First-principles data

BiCuO$_{3}$, (001) film, thickness t ≈ 13 Å (ordered-cell indices), P substitution at the outermost Bi sites by HSEsol+SOC -> theoretical minimum direct band gap 1.029 eV